We ran r2SCAN meta-GGA on NaAgCu2Se2 [#164] and found that its Ag 4d partial density of states at the Fermi level per eV per Ag atom is 0.001, its Cu 3d partial density of states at the Fermi level per eV per Cu atom is 0.009 and its Se 4p partial density of states at the Fermi level per eV per Se atom is 0.011.